Computed values

At the r2SCAN meta-GGA level, TcN (space group Im-3) shows an average volume per atom of 11.1 Å^3/atom.

At the r2SCAN meta-GGA level, zinc-blende CdS (space group #216) shows a K0 of 61 GPa. As measured, CdS (wurtzite, P63mc) has a bulk modulus of 62.7 GPa.